Simulation summary

G0W0@ωB97X-D3(BJ)//ωB97X-D3(BJ) gives gaseous SnI3 (name: tin triiodide) (remark: not checked against measurements) a binding energy of occupied level 1 counted down from the HOMO, degenerate levels counted once of 8.5 eV, a binding energy of occupied level 2 counted down from the HOMO, degenerate levels counted once of 9.8 eV, a binding energy of occupied level 3 counted down from the HOMO, degenerate levels counted once of 10.0 eV, a binding energy of occupied level 4 counted down from the HOMO, degenerate levels counted once of 10.4 eV, a binding energy of occupied level 5 counted down from the HOMO, degenerate levels counted once of 10.7 eV and a binding energy of occupied level 6 counted down from the HOMO, degenerate levels counted once of 11.1 eV.
r²SCAN gives an O atom (bonded to 3 Ga at 1.86 to 1.99 Å) in In-Ga-O in the amorphous phase (In:Ga at. ratio 1:1) (defect-free quenched configuration #8) (remark: such values missed their lab check; a learned potential made the glass) an electric quadrupole coupling constant C_Q of the O-17 nucleus of 5.71 MHz and an EFG asymmetry parameter η of 0.08.
rev-vdW-DF2//r2SCAN+rVV10 predicts that amorphous Al2O3 with OH (rearranged, 3.6 HF adsorbed per nm²) (1.11 nm^2 surface supercell) (remark: a rebuilt layer, which a real surface needn't reach; one patch of a glass that a learned potential made) has a vacuum potential energy step change from the unmodified surface, relative to the deep-slab potential of 0.81 eV.
r²SCAN predicts that an O vacancy holding one H in amorphous In-Hf-Zn oxide (In:Hf:Zn = 3:1:2) (charge -1, with H bonded to Zn at 1.55 Å, Hf at 2.42 Å, and 2.37 Å from the nearest O) (remark: a learned potential made the glass; this method's wavenumbers just missed their lab check) has a highest H vibrational frequency in the harmonic approximation of 1788 cm⁻¹ and a net charge on H by Bader partitioning of -0.43 e.
r²SCAN gives the Cl-O pair (Cl off-centre on a vacant Al site and interstitial O) in CuAl2 (I4/mcm) (θ phase structure, 96-site supercell, 2.80 Å apart, sharing 1 host neighbour, Cl beside 3 Al, O beside 3 Al) a relaxation volume change ΔV_rel on pairing of 1.5 Å³, a max. displacement of a matrix atom of 0.52 Å, a QTAIM atomic charge q(Cl) of -1.03 e, a minimum Cl-Al distance of 2.34 Å, an off-center displacement of Cl of 1.41 Å and a QTAIM atomic charge q(O) of -1.73 e.
r2SCAN+rVV10 predicts that the etch step *Sn + *OH + HCl(g) → *Sn-Cl + H2O(g) (HCl turning OH into H2O; once the site has reacted with 1 HCl) on clean (110) face of SnO2 in the tetragonal rutile structure (supercell cross-section 1.29 nm²) (remark: sensitive to the slab's thickness) has a bond length d_Sn–Cl in the product for the bond formed in the reaction of 2.36 Å.
rev-vdW-DF2 gives the fragmentation of surface-bound Zr(CH3O)(CH3) into Zr(CH3) and CH3O adsorbates on ZrSi2(021) (Si as the terminating layer, unit cell edges c < a < b) (remark: this method missed its lab check; the barrier may be too low, as DFT didn't follow the whole path) an Ea from the adsorbed reactant of 0.98 eV.
HSE predicts that Os on Ti's site in tetragonal SrTiO3 (I4/mcm) (net spin 3 μB at charge +1 and 2 μB at charge 0) (remark: the carrier changes its orbital on the way; depends on the cell's size; may include a distortion of the host itself; from an extrapolated curve; such barriers missed their lab check, and real ones can be far lower) has a height of the crossing point above the initial-state minimum in the configuration coordinate diagram, electron capture at q = +1 of 0.00 eV.
PBE0-D3(BJ) on r2SCAN+rVV10 geometries predicts that the reaction Si-O + HBr → Si-Br + H-O of one molecule with one Si-O bond in HfSiO4 in non-crystalline form (attack on Si with 4 O ligands, at one bond of length 1.61 Å selected for a low TS, leaving O attached to 1 Si and 1 Hf at 109° relative to the bond) (remark: a learned potential made the glass; the attacked bond doesn't fully break; a higher saddle may lie on the way) has a calculated Γ-point band gap of the cell at the transition state of 6.20 eV.
PBEsol ΔSCF on r2SCAN+rVV10 geometries predicts that an O atom (in OH; bonded to H, and to 2 Si of the surface) of reacted H2O2 (split into 2 × OH (on Si)) on chlorine-passivated Si0.5Ge0.5(100)-2×1 surface (one Cl on each dimer atom) (adsorbed at an areal density of 0.82/nm²) (remark: one random arrangement of the alloy; other products may be lower) has an O 1s core ionization energy (relative to the vacuum level of the surface with no adsorbate, calibrated using one experimental peak) of 538.37 eV.
r2SCAN on r2SCAN+rVV10 geometries predicts that one Kr atom in HfAl2O5 in non-crystalline form (guest in the most stable position of one cell, its centre 0.72 Å from the nearest atom of the empty glass, nearest guest–host pair Kr–O at 2.63 Å) (remark: not checked against measurements; a learned potential made the glass; bonds of the glass change; counted from a lower form of the glass) has a solution energy (relative to the free gas, negative if bound) of 2.96 eV.
HISS gives an O vacancy with added H and F near the interface of nitrided SiO2 on the polar faces of 4H-SiC (Si-face (0001) 4H-SiC/nitrided a-SiO2 interface 1, 0.9 Å on the SiO2 side) (remark: one site in one model; the same calculation in HSE06 missed its lab check) an E(+2/0) − EV in terms of the 4H-SiC valence band edge of 0.94 eV.
r2SCAN molecular dynamics gives the recoil ejection of WCl from the surface of clean W(110) + 3.5 Cl/nm² (outward normal recoil on the WCl moiety as a whole, bridging ligands shared with neighbours included, surface coordination 10 W-W/2 Cl-W, W 1.91 Å down from the highest atom, 0.85 nm² surface cell, 0 K, 12.74 eV, one trajectory) a ΔE_pot(t = 159.84 fs) of 9.85 eV, a ΔE_pot(t = 208.24 fs) of 10.67 eV and a ΔE_pot(t = 261.83 fs) of 10.57 eV.
HSE gives O-site S (S_{O}) in hafnium zirconate (HfZrO4) (Pc, No. 7) (2Hf+2Zr-coordinated O site (mean 2.19 Å), net spin polarization 1 μB in the +5 charge state and 0 μB in the +4 charge state, +4 state taken in its metastable configuration) (remark: it has rearranged away from the named sites; one charge is never the lowest (negative U); an unsure charge correction; a lower structure may be missing) a mass-weighted displacement ΔQ between charge states +5 and +4 of 7.10 amu^½ Å and a max. atomic displacement, +5/+4 of 0.93 Å.
r2SCAN on PBEsol geometries gives randomly distributed Ir_Ti substitutional defects in titanium disilicide (TiSi2) (Fddd, No. 70) (c = 2.9/100 per lattice site, or 9% relative to Ti sites only) a Fermi-level DOS per atom of 0.31 states/(eV atom).
RPBE ΔSCF on r2SCAN+rVV10 geometries gives an F atom (in FS; bonded to S) of reacted SF4 (split into FS (on Ti) and 3 × F (on Ti)) on bare TiN(100) (coverage 0.86 per nm²) (remark: not checked against measurements; other products may be lower) a ΔEB(F 1s) + Φ(adsorbate-free surface), relative to the average over 4 F bonded to S in gaseous SF4 of -6.48 eV.
r2SCAN on HSE06 geometries gives the Ca-F pair (Ca_{Y}–F_{O}) in cubic yttrium sesquioxide (Ia-3, No. 206) (defect charge -1, S = 1/2, Y position (6 × O, d_avg = 2.28 Å), ~C1 point symmetry) a spin population summed over all Ca atoms of 0.00 electrons, a spin population summed over all F atoms of 0.09 electrons, a spin population summed over all O atoms of 0.35 electrons and a spin population summed over all Y atoms of 0.56 electrons.
HSE06 on r2SCAN+rVV10 geometries gives charge-compensated La-doped HfO2, space group Pbcn (No. 60), 6.25% cation-site doping, 1.56% of O sites vacant (in-plane lattice fixed to the polar phase's (111) plane at +1% biaxial strain, most stable orientation of this phase, one Hf30La2O63 special quasirandom structure) (remark: not checked against measurements) a HOMO energy relative to the polar Pca2_1 film, anion-aligned of -0.13 eV and a CBO with respect to the polar Pca21 film, aligned at the anions of -0.15 eV.
r2SCAN+rVV10 + harmonic transition-state theory on rescaled rev-vdW-DF2 geometries and vibrations gives inward carbon diffusion at ScSi(010) (Sc-terminated) (setting with b > a > c, 1.7 C per nm², inward path from the most stable surface site to the most stable site up to 2.15 Å deep) (remark: not checked against measurements; run without spin, though it may be magnetic) a base-10 logarithm of the rate constant in s⁻¹ at 200 °C of 4.6, a base-10 logarithm of the rate constant in s⁻¹ at 300 °C of 6.1 and a base-10 logarithm of the rate constant in s⁻¹ at 400 °C of 7.1.
HISS predicts that the Mn-vacancy pair (Mn_{Ga}–V_{N}) in α-gallium mononitride (total magnetic moment 5 μB for q = 0 and 4 μB for q = -1) (remark: such values missed their lab check) has a PL FWHM (0 K, hole capture, initial charge -1) of 0.41 eV.
PBEsol on HSE06 geometries predicts that the Be-Ti pair (Be_{Al}–Ti_{Al}) in 2H-aluminium nitride (charge +1, spin 1/2, about Cs symmetry, nucleus: Ti with 4 N at 1.91 Å, part of the defect, 5.0 Å from the atom with the most spin) (remark: transition-metal guests' couplings missed their lab check) has an A_iso(⁴⁷Ti) of -2.13 MHz and an axial component of the ⁴⁷Ti hyperfine tensor, (A∥ − a_iso)/2 of -0.18 MHz.
r²SCAN gives the Ta-P complex formed by replacing two Cu atoms with one Ta and one P in copper (Cu) (Fm-3m, No. 225) (3.59 Å pair in a 108-site cell, parent sites 3.57 Å apart, 4 host atoms common to both first shells) (remark: this method missed its lab check on indium's pairs in Cu and Ag) a binding energy (positive for attraction) of -0.154 eV.
HSE06 + a hydrogenic model with r2SCAN's band mass gives a Cu interstitial (Cu_{i}) in AlGa7As8 (F-43m, No. 216) (alloy with ordered site occupancies) (remark: a lower state may be missing; spin-orbit coupling matters here, and is left out; less sure for a partly filled d or f shell; this method missed its lab check) an ε(1+/0) − Ev of 1.48 eV and an Ec − ε(1+/0) of 0.00 eV.
r²SCAN gives the Hf-Sr pair (Hf_{La}–Sr_{La}) in hexagonal lanthanum sesquioxide (charge state -2, at the O site coordinated by 4 La at 2.37–2.45 Å) (remark: such values missed their lab check, which had only other elements) an initial-state chemical shift of the lanthanum 3d binding energy for one atom 2.3 Å from the centre of the defect, referenced to the perfect lattice of -0.26 eV, an initial-state chemical shift of the lanthanum 3d binding energy for one atom 3.0 Å from the centre of the defect, referenced to the perfect lattice of -0.22 eV, an initial-state chemical shift of the lanthanum 3d binding energy for one atom 3.7 Å from the centre of the defect, referenced to the perfect lattice of -0.40 eV, an initial-state chemical shift of the lanthanum 3d binding energy for one atom 4.1 Å from the centre of the defect, referenced to the perfect lattice of -0.42 eV, an initial-state chemical shift of the lanthanum 3d binding energy for one atom 4.7 Å from the centre of the defect, referenced to the perfect lattice of -0.21 eV and an initial-state chemical shift of the lanthanum 3d binding energy for one atom 5.0 Å from the centre of the defect, referenced to the perfect lattice of -0.46 eV.